Calculated properties

HISS gives interstitial H next to interstitial N in monoclinic HfO2 in P21/c (net spin 1 μB at charge +3 and 0 μB at charge +2, in a metastable form at charge +2) (remark: the pair isn't bound at some charges; such values missed their lab check) an emission linewidth at 0 K for electron capture by the +3 charge state of 0.48 eV.